[r2SCAN+rVV10] Tl2HgCd3Te5 in Cm: calculated smallest valence-to-conduction band separation at the same k-point = 1.33 eV
[DFT-PBEsol] CaSc₂Si₂ (calcium scandium silicide) in Cmce, No. 64 (remark: the magnetic order is undecided): highest magnetic moment on any atom = 0.05 μB, spontaneous magnetization = 0.01 T, magnitude of the spin polarization at the Fermi level = 4 %
[r2SCAN+rVV10] YCuTeS in P3m1, No. 156: theoretical density = 5.36 g/cm3, E_hull (compound itself excluded from the hull) = 58 meV atom⁻¹, energy of cohesion = 4.84 eV per atom
[r2SCAN+rVV10] Sn₃Te₂S₁₀ in P1̄, No. 2: calculated smallest valence-to-conduction band separation at the same k-point = 1.47 eV
[HSE06 with spin-orbit coupling] Na₃PbTe (sodium lead telluride) in R3̄m, No. 166: SOC-induced band gap narrowing (HSE06) = 0.00 eV, HSE06 gap w/o SOC = 0.00 eV
[DFT-HSE06] Li-Hf-Ni-Al compound LiHfNiAl in F4̄3m, No. 216: calculated electronic band gap = 1.1 eV
[DFT-r2SCAN] Ca-Nd-Ni compound CaNdNi₆ in R3̄m, No. 166: volume per atom = 14 Å³ per atom
[r2SCAN+rVV10] NiFeAl₂S₅ (nickel iron aluminum sulfide) in C2/m, No. 12: formation energy = -0.9 eV per atom
[DFT-r2SCAN] Al₄TaNb₃O₁₆ (aluminum tantalum niobium oxide) in P2, No. 3: rigidity modulus = 124 GPa, Young's modulus = 320 GPa
[DFT-r2SCAN] Sr₃SnOSe₄ in Cmc2₁, No. 36, no spin: formation energy = -1.9 eV per atom
[r2SCAN+U] FeGaO₃ (iron gallium oxide) in Cm, No. 8: volume per atom = 11 Å³ per atom
[DFT-r2SCAN] Cu-Sn compound Cu₆Sn in C2/m, No. 12: volume per atom = 13 Å³ per atom
[r2SCAN+rVV10] LaBi3O6 in P6/m: volume per atom = 18 Å³ per atom
[DFT-r2SCAN] Ba₆Si (barium silicide) in R3̄, No. 148 (remark: the magnetic order is undecided): magnetic moment = 0.2 μB per atom
[DFT-PBEsol] Mn-Ga compound Mn₅Ga₂ in I4/mmm, No. 139: theoretical density = 8.53 g/cm3, N(E_F) = 0.83 per eV per atom
[DFT-HSE06] HgAs₄ (mercury arsenide) in P2₁/c, No. 14: calculated electronic band gap = 0.5 eV
[r2SCAN+rVV10] Mg₉N₂Te₆ in I4̄3m, No. 217: magnetic moment = 0.0 μB per atom
[DFT-r2SCAN] La₂YCuO₅ (lanthanum yttrium copper oxide) in Pmmm, No. 47: formation energy = -3.0 eV per atom
[r2SCAN+rVV10] Mn₂HfSe₄ (manganese hafnium selenide) in Cmmm, No. 65: highest magnetic moment on any atom = 4.33 μB, spontaneous magnetization = 0.00 T, ferromagnetic stabilization energy relative to the lowest competing magnetic order = -86 meV per magnetic atom
[r2SCAN+rVV10] SiTeSe in P21/c: calculated electronic band gap = 1.8 eV
[r2SCAN+rVV10] Y₂NbS₅ (yttrium niobium sulfide) in P1, No. 1: theoretical density = 4.50 g/cm3, E_hull (compound itself excluded from the hull) = 53 meV atom⁻¹, energy of cohesion = 5.78 eV per atom
[r2SCAN+U] FeRhO₃ (iron rhodium oxide) in R3m, No. 160: bulk elastic modulus = 215 GPa
[DFT-r2SCAN] W-Cr-Pt compound WCr₃Pt₄ in C2/m, No. 12: highest magnetic moment on any atom = 3.19 μB, spontaneous magnetization = 0.18 T, magnitude of the spin polarization at the Fermi level = 14 %
[DFT-r2SCAN] Ca2Au2O3 in Pmm2: formation energy = -1.9 eV per atom